{"formula": "hydroxylated anatase TiO2 (001) facet with 4.7 singly coordinated OH groups per nm²", "case": "S atom (in CH3O3S; bonded to 3 O and C) of the adsorbed product of the step OH* + MeSO3H → O3SMe* + H2O, areal coverage of 0.78 per square nanometer", "xc": "r2SCAN+rVV10", "remark": "the real surface's full reconstruction is left out; the product may have lower forms", "S-O bond length (min) [Å]": 1.42, "longest S-O bond distance [Å]": 1.50, "d_S-C [Å]": 1.76, "height above the topmost non-hydrogen atom of the adsorbate-free surface [Å]": 1.2}